amorphous SiO2 of low density, one Xe atom, at one cell's bottleneck, in a ring of 10 Si and 10 O atoms, centred 2.04 Å from the nearest atom of the undisturbed glass, closest contact Xe to O 2.93 Å by PBE0-D3(BJ) on r2SCAN+rVV10 geometries (remark: not checked against measurements; the glass is a bond-switching model) => percolation barrier for permeation through the glass, measured from the free gas 1.56 eV, Ea for diffusion (highest transition state on the easiest route through the glass vs. the most stable site) 1.93 eV